We ran PBEsol ΔSCF on r2SCAN+rVV10 geometries on an N atom (in a molecule with no bond to the surface; bonded to 2 C and Hf; one of 4 alike) of intact adsorbed Hf(NEtMe)4 on (101) surface of α-cristobalite SiO2 bearing 2.4 trimethylsiloxy and 2.4 OH groups per square nanometer (θ = 0.61 nm⁻²) (remark: its lab check passed, but had no case like this; one of several forms of this termination) and found that its N 1s BE (vs. E_vac of the adsorbate-free surface, one-point calibration to experiment) is 402.27 eV.

When a surface N atom (bonded to 3 Al, and to Si of the adsorbate; 0.1 Å above the adsorbate-free surface's top heavy atom) beside reacted SiH3(NiPr2) (split into C6H16NSi (on Al and N) and H (on Al)) on bare AlN (10-10) substrate (θ = 1.08 nm⁻²) is calculated with r2SCAN ΔSCF on r2SCAN+rVV10 geometries (remark: its lab check passed, but had no case like this; other products may be lower), the N 1s BE (vs. E_vac of the adsorbate-free surface, one-point calibration to experiment) is 402.18 eV, the N 1s chemical shift referenced to the substrate's own N 1s line is 1.07 eV, the initial-state component of the N 1s binding energy shift with respect to the substrate line is 0.86 eV and the final-state (screening) contribution to the N 1s binding energy shift from the substrate line is 0.21 eV.

When an N atom (in C10H24N3W; bonded to C and W) of the adsorbed product of the step O-H* + W(NtBu)2(NMe2)2 → O-W(NtBu)2(NMe2)* + HNMe2 on hydroxylated m-HfO2(-111) slab with 2.3 singly coordinated and 2.3 bridge-bonded OH groups per nm² of surface (θ = 0.76 nm⁻²) is calculated with PBEsol ΔSCF on r2SCAN+rVV10 geometries (remark: its lab check passed, but had no case like this; the product may have lower forms), the N 1s BE (vs. E_vac of the adsorbate-free surface, one-point calibration to experiment) is 402.51 eV.

When an N atom (bonded to H and 2 C, and to Zn of the surface; donating an H bond to O) of intact adsorbed HNMe2 on hydroxylated wurtzite ZnO(0001) surface with 5.6 OH per nm² in bridge sites (θ = 0.92 nm⁻²) is calculated with PBEsol ΔSCF on r2SCAN+rVV10 geometries (remark: the slab has an unscreened polarization field; the slab's own field lowers the top's lines by roughly 0.2 eV against the substrate's; a bond of the surface opens), the N 1s BE (vs. E_vac of the adsorbate-free surface, one-point calibration to experiment) is 403.37 eV.

When an N atom (bonded to 2 C and Hf, and to Mo of the surface; one of 3 alike) of intact adsorbed Hf(NEt2)4 on bare (110)-oriented molybdenum surface (θ = 0.65 nm⁻²) is calculated with RPBE ΔSCF on r2SCAN+rVV10 geometries (remark: its lab check passed, but had no case like this), the N 1s core-level binding energy relative to EF (calibrated against one experimental peak) is 398.64 eV.

We ran PBEsol ΔSCF on HSE06 geometries on an N atom (bonded to 3 Si at 1.71 to 1.89 Å; 2.4 Å from the defect's centre; 1.1 Å into the amorphous SiO2 from the interface at the Si face (0001) of 4H-SiC) at interstitial H (charge -1; 2.1 Å into the amorphous SiO2 from the interface at the Si face (0001) of 4H-SiC) in a stack of SiO2 (nitrided) on SiC (4H polytype, polar planes) (remark: atoms' shifts narrowly missed their lab check; one small model of the interface) and found that its binding-energy separation between the N 1s core level and the 4H-SiC VBM (calibrated with one measured line) is 395.19 eV.

When an N atom (bonded to 2 C and Si, and to Ir of the surface) of intact adsorbed SiH3(NMe2) on Ir(111) with a quarter monolayer of O adsorbed at fcc hollows in a (2×2) pattern (θ = 0.98 nm⁻²) is calculated with RPBE ΔSCF on r2SCAN+rVV10 geometries (remark: its lab check passed, but had no case like this; at best metastable, as a reacted form is lower), the N 1s core-level binding energy relative to EF (calibrated against one experimental peak) is 399.17 eV.

We ran HSE06 ΔSCF on r2SCAN+rVV10 geometries on an N atom (bonded to 2 C and Si, and to Mg of the surface) of intact adsorbed SiH3(NMe2) on bare MgO (100) substrate (θ = 0.71 nm⁻²) (remark: its lab check passed, but had no case like this) and found that its N 1s BE (vs. E_vac of the adsorbate-free surface, one-point calibration to experiment) is 403.04 eV.

When an added N atom (bonded to 3 W at 2.00 to 2.16 Å and 1 Hf at 2.10 Å; 1.3 Å outside the electrode's outer plane) at N on O's site (1.3 Å outside the electrode's outer plane) in a stack of a-HfO2 between two W(110) contacts (6.2 extra O/nm²) is calculated with r2SCAN ΔSCF (remark: atoms' shifts narrowly missed their lab check; one small model of the interface; the stack has a lower, rebuilt form; the oxide's binding energies are probably too high), the N 1s BE (vs. EF, calibrated to one measured line) is 396.81 eV.

When an N atom (bonded to 2 C and Ga; accepting an H bond from O) of intact adsorbed Ga(NMe2)3 on amorphous InGaZnO4 with 6.9 OH per nm² (coverage 0.86 per nm²) is calculated with HSE06 ΔSCF on r2SCAN+rVV10 geometries (remark: its lab check passed, but had no case like this; one small patch, and a learned potential made the glass; the surface is metastable, as it has a lower form; a bond of the surface opens), the N 1s BE (vs. E_vac of the adsorbate-free surface, one-point calibration to experiment) is 403.41 eV.

When an N atom (in C8H20N3W; bonded to C and W; one of 2 alike) of the adsorbed product of the step N-W(NtBu)2(NMe2)* + NH3 → N-W(NtBu)2(NH2)* + HNMe2 (earlier: W(NtBu)2(NMe2)2 binds at N-H and loses NMe2 as HNMe2) on (0001) face of beta-Si3N4 bearing 6.0 NH2 and 6.0 NH species per square nanometre (θ = 0.67 nm⁻²) is calculated with HSE06 ΔSCF on r2SCAN+rVV10 geometries (remark: its lab check passed, but had no case like this; the product may have lower forms), the N 1s BE (vs. E_vac of the adsorbate-free surface, one-point calibration to experiment) is 401.21 eV and the N 1s chemical shift referenced to the substrate's own N 1s line is 0.78 eV.

We ran PBEsol ΔSCF on r2SCAN+rVV10 geometries on an N atom (in C11H24N3Zr; bonded to H, 2 C and Zr) of reacted ZrCp(NMe2)3 (turned into C11H24N3Zr (with H from the slab, on O)) on surface-hydroxylated anatase TiO2(001) (4.7 OH_t/nm²) (θ = 0.78 nm⁻²) (remark: its lab check passed, but had no case like this; the real surface's full reconstruction is left out; other products may be lower) and found that its N 1s BE (vs. E_vac of the adsorbate-free surface, one-point calibration to experiment) is 405.10 eV.

When an N atom (bonded to 2 C and Sn; N-C 1.44 to 1.45 Å, N-Sn 2.03 Å; one of 2 alike) of intact adsorbed Sn(NMe2)4 on bare TiN (100) substrate (θ = 0.86 nm⁻²) is calculated with r2SCAN ΔSCF on r2SCAN+rVV10 geometries (remark: its lab check passed, but had no case like this; at best metastable, as a reacted form is lower; the hole is probably overscreened in this small cell), the N 1s core-level binding energy relative to EF (calibrated against one experimental peak) is 399.19 eV, the N 1s chemical shift referenced to the substrate's own N 1s line is 1.97 eV and the final-state (screening) contribution to the N 1s binding energy shift from the substrate line is 0.82 eV.

When a surface N atom (bonded to 4 Ta, and to Al of the adsorbate; 0.3 Å above the adsorbate-free surface's top heavy atom) beside intact adsorbed AlMe2(OiPr) on clean c-TaN(100) with a distorted structure (θ = 0.65 nm⁻²) is calculated with r2SCAN ΔSCF on r2SCAN+rVV10 geometries (remark: its lab check passed, but had no case like this; the thin slab distorts; the surface is metastable, as it has a lower form; the slab is probably too thin, so it may be 0.4 eV off), the N 1s core-level binding energy relative to EF (calibrated against one experimental peak) is 397.71 eV, the N 1s chemical shift referenced to the substrate's own N 1s line is -0.72 eV, the initial-state component of the N 1s binding energy shift with respect to the substrate line is -0.93 eV and the final-state (screening) contribution to the N 1s binding energy shift from the substrate line is 0.21 eV.

When an added N atom (bonded to 3 Hf at 2.01 to 2.09 Å; 1.0 Å into the amorphous HfO2 from the interface) at an O vacancy with added N (charge -1; 1.0 Å into the amorphous HfO2 from the interface) in a stack of amorphous HfO2 on amorphous InGa3Zn2O8 is calculated with PBEsol ΔSCF on HSE06 geometries (remark: atoms' shifts narrowly missed their lab check; one small model of the interface), the core-level N 1s binding energy (on a scale that puts the mean O 1s line of the amorphous HfO2 at 531 eV, calibrated to one measured line of each element) is 396.19 eV.

We ran PBEsol ΔSCF on r2SCAN+rVV10 geometries on an N atom (bonded to H, C and Si) of intact adsorbed SiH2(NHtBu)2 on bare (111)-oriented copper surface (θ = 0.67 nm⁻²) (remark: its lab check passed, but had no case like this) and found that its N 1s core-level binding energy relative to EF (calibrated against one experimental peak) is 398.34 eV.

We ran HSE06 ΔSCF on r2SCAN+rVV10 geometries on an N atom (in C2H6N; bonded to 2 C, and to Ge of the surface) of the adsorbed product of the step Hf(NMe2)3* → Hf(NMe2)2* + NMe2* (earlier: Hf(NMe2)4 dissociates at its bond to NMe2) on bare Ge(100), with buckled dimers (p(2×2)) (coverage 0.78 per nm²) (remark: its lab check passed, but had no case like this; the product may have lower forms) and found that its N 1s BE (vs. E_vac of the adsorbate-free surface, one-point calibration to experiment) is 402.69 eV.

We ran PBEsol ΔSCF on r2SCAN+rVV10 geometries on an N atom (bonded to 2 C and Hf) of intact adsorbed Hf(NMe2)4 on clean hexagonal La2O3(0001) (θ = 0.83 nm⁻²) (remark: its lab check passed, but had no case like this; a little less sure, as it converged slowly) and found that its N 1s BE (vs. E_vac of the adsorbate-free surface, one-point calibration to experiment) is 401.92 eV.

We ran r2SCAN ΔSCF on r2SCAN+rVV10 geometries on an N atom (bonded to 2 C and Ta; N-C 1.45 to 1.46 Å, N-Ta 2.05 Å) of intact adsorbed Ta(NMe2)5 on bare NiSi (010) substrate (Pnma axes, b < a, c) (θ = 0.44 nm⁻²) (remark: its lab check passed, but had no case like this; the thin slab distorts; the surface is metastable, as it has a lower form; at best metastable, as a reacted form is lower; a charge-transfer final state, so the main line may lie higher) and found that its N 1s core-level binding energy relative to EF (calibrated against one experimental peak) is 398.83 eV.

When an N atom (bonded to H, and to 3 Ru of the surface) of intact adsorbed NH on Ru(0001)-p(2×2)-O (θ = 1/4, hcp sites) (θ = 0.99 nm⁻²) is calculated with r2SCAN ΔSCF on r2SCAN+rVV10 geometries, the N 1s core-level binding energy relative to EF (calibrated against one experimental peak) is 397.41 eV.

When an N atom (bonded to 3 F, and to Zr of the surface) of intact adsorbed NF3 on hydroxylated monoclinic ZrO2(-111) surface (4.5 bridging OH/nm²) (θ = 0.75 nm⁻²) is calculated with r2SCAN ΔSCF on r2SCAN+rVV10 geometries (remark: its lab check passed, but had no case like this; at best metastable, as a reacted form is lower; less sure, as electrons probably drifted into a level that the hole pulls down; functionals disagree widely), the N 1s BE (vs. E_vac of the adsorbate-free surface, one-point calibration to experiment) is 412.17 eV.

When an N atom (bonded to N and O, and to 2 W of the surface) of intact adsorbed N2O on bare (110)-oriented tungsten surface (θ = 0.88 nm⁻²) is calculated with PBEsol ΔSCF on r2SCAN+rVV10 geometries (remark: its lab check passed, but had no case like this; at best metastable, as a reacted form is lower), the N 1s core-level binding energy relative to EF (calibrated against one experimental peak) is 400.12 eV.

When an N atom (in C2H6N; bonded to 2 C, and to 2 Ta of the surface) of the adsorbed product of the step Ti(NMe2)4 → Ti(NMe2)3* + NMe2* on bare (110)-oriented tantalum surface (θ = 0.81 nm⁻²) is calculated with RPBE ΔSCF on r2SCAN+rVV10 geometries (remark: its lab check passed, but had no case like this; the product may have lower forms), the N 1s core-level binding energy relative to EF (calibrated against one experimental peak) is 398.59 eV.

We ran PBEsol ΔSCF on r2SCAN+rVV10 geometries on an N atom (in C8H25N4Zr; bonded to 2 C and Zr; one of 3 alike) of reacted Zr(NMe2)4 (turned into C8H25N4Zr (with H from the slab, on O)) on amorphous Al2O3 with 7.2 OH per nm² (coverage 0.45 per nm²) (remark: its lab check passed, but had no case like this; one small patch, and a learned potential made the glass; the surface is metastable, as it has a lower form; other products may be lower) and found that its N 1s BE (vs. E_vac of the adsorbate-free surface, one-point calibration to experiment) is 402.47 eV.

When an N atom (in H3N2; bonded to H and N, and to Ga of the surface; accepting an H bond from O) of the adsorbed product of the step OH* + N2H4 → NHNH2* + H2O on hydroxylated (010) surface of β-Ga2O3 with OH densities of 5.8 nm⁻² (terminal) and 5.8 nm⁻² (bridging) (θ = 0.73 nm⁻²) is calculated with r2SCAN ΔSCF on r2SCAN+rVV10 geometries (remark: its lab check passed, but had no case like this; the product may have lower forms), the N 1s BE (vs. E_vac of the adsorbate-free surface, one-point calibration to experiment) is 403.65 eV.

We ran r2SCAN ΔSCF on an N atom (bonded to 1 Ta at 1.90 Å and 2 Hf at 2.19 Å; 0.1 Å from the defect's centre; 1.9 Å into the amorphous HfO2 from the electrode's outer plane) at an O vacancy (2.0 Å into the amorphous HfO2 from the electrode's outer plane) in a stack of TaN(001)/a-HfO2/TaN(001) MIM structure with 4.8 added oxygen atoms per nm² (remark: atoms' shifts narrowly missed their lab check; one small model of the interface; the stack has a lower, rebuilt form; includes a wider rearrangement of the stack; atoms move off their sites) and found that its N 1s BE (vs. EF, calibrated to one measured line) is 396.32 eV and its ΔBE of N 1s (reference: mean line inside the electrode, defect absent) is -1.71 eV.

When an added N atom (bonded to 1 H at 1.00 Å, 1 Ga at 1.88 Å, 1 Al at 1.90 Å and 1 Zn at 1.95 Å; 0.4 Å into the amorphous Al2O3 from the interface) at an O vacancy with added NH (charge 0; at the interface) in a stack of amorphous Al2O3 on amorphous InGaZn4O7 is calculated with HSE06 ΔSCF (remark: atoms' shifts narrowly missed their lab check; one small model of the interface; includes a wider rearrangement of the stack; atoms move off their sites), the core-level N 1s binding energy (on a scale that puts the mean O 1s line of the amorphous Al2O3 at 531 eV, calibrated to one measured line of each element) is 397.51 eV.

We ran r2SCAN ΔSCF on HSE06 geometries on an added N atom (bonded to 3 Al at 1.80 to 1.82 Å; 1.8 Å into the amorphous Al2O3 from the interface) at an O vacancy with added N (charge -1; 1.8 Å into the amorphous Al2O3 from the interface) in a stack of a-Al2O3 on a-InGaZnO4 (remark: atoms' shifts narrowly missed their lab check; one small model of the interface) and found that its core-level N 1s binding energy (on a scale that puts the mean O 1s line of the amorphous Al2O3 at 531 eV, calibrated to one measured line of each element) is 395.42 eV.

We ran PBEsol ΔSCF on r2SCAN+rVV10 geometries on a surface N atom (bonded to 3 Ga, and to Si of the adsorbate; 0.2 Å above the adsorbate-free surface's top heavy atom) beside intact adsorbed Si2Cl6 on bare GaN(10-10) (coverage 1.01 per nm²) (remark: its lab check passed, but had no case like this; partly dissociated, with a bond stretched by over 18%; at best metastable, as a reacted form is lower) and found that its N 1s BE (vs. E_vac of the adsorbate-free surface, one-point calibration to experiment) is 402.98 eV and its N 1s chemical shift referenced to the substrate's own N 1s line is 0.90 eV.